Computed values

At the HSE06 level, AgAsOF4 in P21/c shows a theoretical smallest direct gap of 3.66 eV and a theoretical band gap including spin-orbit coupling of 3.60 eV.
At the HSE06 level, VOF (vanadium(III) oxyfluoride) in Pmn2₁ shows a theoretical smallest direct gap of 2.11 eV.
According to HSE06, ordered Rb₀.₅K₀.₅VCl₄ in R3̄ has a theoretical smallest direct gap of 3.58 eV.
According to HSE06, SrUO₂N in I4/mcm has a theoretical smallest direct gap of 3.30 eV.